We ran PBEsol+D3 on indium monotelluride in P6_3/mmc (remark: without LO-TO splitting) and found that its highest zone-center phonon frequency is 211 cm⁻¹.